{"formula": "TiTaZn2", "sg": "P4mm, tetragonal", "xc": "r²SCAN", "magnetic moment [μB per atom]": 0.19}
{"formula": "C22H42N4NiO6", "sg": "P-1, triclinic", "xc": "r²SCAN+rVV10", "magnetic moment [μB per atom]": 0.03}
{"formula": "CsCuMnCl5", "sg": "C2/c, monoclinic", "xc": "r²SCAN+U+rVV10", "magnetic moment [μB per atom]": 0.50}
{"formula": "Nb5Mo4Cr", "sg": "P4/mmm, tetragonal", "xc": "r²SCAN", "magnetic moment [μB per atom]": 0.00}
{"formula": "NaBa4Mn2O9", "sg": "P321", "xc": "r²SCAN+U", "magnetic moment [μB per atom]": 0.31}
{"formula": "Rb2OsOCl5", "sg": "I4mm", "xc": "r²SCAN+rVV10", "magnetic moment [μB per atom]": 0.00}
{"formula": "MgCo3O6", "sg": "C2, monoclinic", "xc": "r²SCAN+U", "magnetic moment [μB per atom]": 0.00}
{"formula": "La2Sc4Ge3O2", "sg": "I4/mmm", "xc": "r²SCAN", "magnetic moment [μB per atom]": 0.14}
{"formula": "Sc3CuIn2", "sg": "P4/mmm", "xc": "r²SCAN", "magnetic moment [μB per atom]": 0.00}
{"formula": "CsCr5Te8", "sg": "C2/m, monoclinic", "xc": "r²SCAN+rVV10", "magnetic moment [μB per atom]": 1.07}
{"formula": "Fe2HfAl", "sg": "Fm-3m, cubic", "xc": "r²SCAN", "magnetic moment [μB per atom]": 0.00}
{"formula": "Y6Zn2In", "sg": "Immm", "xc": "r²SCAN", "magnetic moment [μB per atom]": 0.00}
{"formula": "Ti2NiPd", "sg": "Pm", "xc": "r²SCAN", "magnetic moment [μB per atom]": 0.00}
{"formula": "U2FeAl20", "sg": "I-42m, tetragonal", "xc": "r²SCAN", "magnetic moment [μB per atom]": 0.00}
{"formula": "BaEu", "sg": "P4/nmm, tetragonal", "xc": "r²SCAN", "magnetic moment [μB per atom]": 0.00}
{"formula": "Na3U4O12", "sg": "R-3, rhombohedral", "xc": "r²SCAN+U", "magnetic moment [μB per atom]": 0.00}